{"compound": "surface reaction cyclo[C(CH₃)CH₂CH₂CH₂CH₂](ads) → cyclo[C(CH₃)CH₂CH₂CH₂CH](ads) + H(ads) on Rh(100)", "method": "harmonic transition-state theory on r2SCAN+rVV10//rev-vdW-DF2", "remark": "the same calculation in rev-vdW-DF2 missed its lab check on barriers", "log10 of the rate constant of the forward reaction in s⁻¹ at 200 °C": 12.6, "log10 of the rate constant of the forward reaction in s⁻¹ at 300 °C": 12.6, "log10 of the rate constant of the forward reaction in s⁻¹ at 400 °C": 12.7, "lg(k_rev/s⁻¹) at 300 °C, site-normalised, unit coverages": 5.9}
{"compound": "*RuCl₂(CO)₃ → *RuCl(CO)₃ + *Cl on the Al/Ru-terminated RuAl(110) facet", "method": "harmonic transition-state theory on rev-vdW-DF2", "remark": "this method missed its lab check on barriers; the barrier may be too low, as DFT didn't follow the whole path; it probably has a faster way to split", "log10 of the rate constant of the forward reaction in s⁻¹ at 200 °C": 11.0, "log10 of the rate constant of the forward reaction in s⁻¹ at 300 °C": 11.2, "log10 of the rate constant of the forward reaction in s⁻¹ at 400 °C": 11.3, "lg(k_rev/s⁻¹) at 300 °C, site-normalised, unit coverages": 5.1, "log10 of the reaction probability per gas-surface collision at 300 °C": 0.0}
{"compound": "reaction chd* → cyclo[CH2CHCHCHCHCH]* + H* on Ir(111) precovered with 3.1 acac per nm²", "system": "1.61 nm² cell, acac: acetylacetonate, chd: 1,3-cyclohexadiene", "method": "harmonic transition-state theory on r2SCAN+rVV10//rev-vdW-DF2", "remark": "the same calculation in rev-vdW-DF2 missed its lab check on clean surfaces' barriers; the layer has a lower arrangement that the search missed; the layer rearranges into a higher form than its reference, and a lower one may exist; the search may have missed a lower arrangement of the layer; may be too fast, as any rise to the separated fragments isn't counted", "log10 of the rate constant of the forward reaction in s⁻¹ at 200 °C": 5.0, "log10 of the rate constant of the forward reaction in s⁻¹ at 300 °C": 5.8, "log10 of the rate constant of the forward reaction in s⁻¹ at 400 °C": 6.3, "log10 γ (reaction probability per gas-phase collision with the surface, no blocking by the layer, 300 °C)": -6.2}
{"compound": "step N₂O* → N₂* + O* on DMBD-precovered Ru(0001) (1.3 DMBD/nm²)", "system": "1.59 nm² cell, dmbd: 2,3-dimethylbutadiene", "method": "harmonic transition-state theory on r2SCAN+rVV10//rev-vdW-DF2", "remark": "the same calculation in rev-vdW-DF2 missed its lab check on clean surfaces' barriers", "log10 of the rate constant of the forward reaction in s⁻¹ at 200 °C": 11.4, "log10 of the rate constant of the forward reaction in s⁻¹ at 300 °C": 11.7, "log10 of the rate constant of the forward reaction in s⁻¹ at 400 °C": 12.0, "lg(k_rev/s⁻¹) at 300 °C, site-normalised, unit coverages": -15.2, "log10 γ (reaction probability per gas-phase collision with the surface, no blocking by the layer, 300 °C)": 0.0}
{"compound": "dissociation of adsorbed SiH₂I₂ into adsorbed SiHI₂ and H on Si/Ti-terminated C54 TiSi₂(131) (a < b < c setting)", "method": "harmonic transition-state theory on optB88-vdW//rev-vdW-DF2", "remark": "the same calculation in rev-vdW-DF2 missed its lab check on barriers; an adsorbate has partly split; it probably has a faster way to split", "log10 of the rate constant of the forward reaction in s⁻¹ at 200 °C": 9.6, "log10 of the rate constant of the forward reaction in s⁻¹ at 300 °C": 10.3, "log10 of the rate constant of the forward reaction in s⁻¹ at 400 °C": 10.7}
{"compound": "the reaction CHCHCHC* → CCHCHC* + H* on Mo/Si-terminated tetragonal MoSi2(110)", "method": "harmonic transition-state theory on r2SCAN+rVV10//rev-vdW-DF2", "remark": "the same calculation in rev-vdW-DF2 missed its lab check on barriers", "log10 of the rate constant of the forward reaction in s⁻¹ at 200 °C": 5.9, "log10 of the rate constant of the forward reaction in s⁻¹ at 300 °C": 7.2, "log10 of the rate constant of the forward reaction in s⁻¹ at 400 °C": 8.1, "lg(k_rev/s⁻¹) at 300 °C, site-normalised, unit coverages": 5.6}
{"compound": "MoO₂F₂* → MoOF₂* + O* on Mo(110) precovered with 23.2 B/nm²", "system": "1.12 nm² of surface per periodic cell", "method": "harmonic transition-state theory on r2SCAN+rVV10//rev-vdW-DF2", "remark": "the same calculation in rev-vdW-DF2 missed its lab check on clean surfaces' barriers; may be too fast, as any rise to the separated fragments isn't counted", "log10 of the rate constant of the forward reaction in s⁻¹ at 200 °C": 4.7, "log10 of the rate constant of the forward reaction in s⁻¹ at 300 °C": 6.1, "log10 of the rate constant of the forward reaction in s⁻¹ at 400 °C": 7.1, "log10 of the reaction probability per gas-surface collision at 300 °C": 0.0}
{"compound": "the reaction Hf(NH)Br3* + H* → Hf(NH)Br2* + HBr* on Hf/N-terminated HfN(100)", "method": "harmonic transition-state theory on RPBE//rev-vdW-DF2", "remark": "close to its periodic image, so may depend on the cell's size; freeing the products takes more than this barrier; the path's real top is probably higher; probably too high; only an estimate, as no saddle converged; a reactant or product has no intact minimum", "log10 of the forward rate constant in site⁻¹ s⁻¹ at 200 °C and unit coverages": -17.1, "log10 of the forward rate constant in site⁻¹ s⁻¹ at 300 °C and unit coverages": -11.6, "log10 of the forward rate constant in site⁻¹ s⁻¹ at 400 °C and unit coverages": -7.6}
{"compound": "the reaction NiCpN* → NiN* + (Cp)* on Al-terminated NiAl(100)", "method": "harmonic transition-state theory on optB88-vdW//rev-vdW-DF2", "remark": "the same calculation in rev-vdW-DF2 missed its lab check on barriers; no saddle, and the path may rise further", "log10 of the rate constant of the forward reaction in s⁻¹ at 200 °C": 10.0, "log10 of the rate constant of the forward reaction in s⁻¹ at 300 °C": 10.5, "log10 of the rate constant of the forward reaction in s⁻¹ at 400 °C": 10.9, "lg(k_rev/s⁻¹) at 300 °C, site-normalised, unit coverages": 7.5}
{"compound": "reaction ZrHCpCl2* + H* → ZrCpCl2* + H2* on Al-terminated D023-ZrAl3(110)", "method": "harmonic transition-state theory on RPBE//rev-vdW-DF2", "remark": "a lower minimum lies just before the saddle", "log10 of the forward rate constant in site⁻¹ s⁻¹ at 200 °C and unit coverages": -1.2, "log10 of the forward rate constant in site⁻¹ s⁻¹ at 300 °C and unit coverages": 1.4, "log10 of the forward rate constant in site⁻¹ s⁻¹ at 400 °C and unit coverages": 3.3}
{"compound": "cleavage of CH₃CH₂CH₂CH* into CH₃CH₂CH₂C* and H* on the Al/Cu-terminated (101) surface of θ-phase CuAl₂", "method": "harmonic transition-state theory on rev-vdW-DF2", "remark": "this method missed its lab check on barriers", "log10 of the rate constant of the forward reaction in s⁻¹ at 200 °C": 1.9, "log10 of the rate constant of the forward reaction in s⁻¹ at 300 °C": 3.9, "log10 of the rate constant of the forward reaction in s⁻¹ at 400 °C": 5.2, "lg(k_rev/s⁻¹) at 300 °C, site-normalised, unit coverages": 6.7}